Ca2ZrHfO6 in #225; DFT-PBEsol; highest zone-centre vibration of the computed cell 897.8 cm⁻¹
Hg4SeS3 in #215; SevenNet-0 (machine-learned potential); highest zone-centre vibration of the computed cell 239.6 cm⁻¹; energy of mixing from HgS and HgSe in the F-43m structure 3.300 meV/atom
Ge3SnSi2N8 in Pm; r2SCAN+D3(BJ); highest zone-centre vibration of the computed cell 1021 cm⁻¹
Si3Ge5 in P-43m; DFT-PBE; highest zone-centre vibration of the computed cell 393.8 cm⁻¹; energy of mixing from Si and Ge in the Fd-3m structure 26.36 meV/atom
antifluorite Na2O; DFT-PBE; highest zone-centre vibration of the computed cell 343.6 cm⁻¹
ZnCd3Te4 in P-43m; DFT-PBE; highest zone-centre vibration of the computed cell 154.5 cm⁻¹; energy of mixing from CdTe and ZnTe in the F-43m structure 6.784 meV/atom
NbHfV2O8 in C222; MACE-MPA-0 (machine-learned potential); highest zone-centre vibration of the computed cell 757.0 cm⁻¹
Sc3TiN4 in #221; DFT-PBE; highest zone-centre vibration of the computed cell 554.0 cm⁻¹; energy of mixing from ScN and TiN in the Fm-3m structure 14.26 meV/atom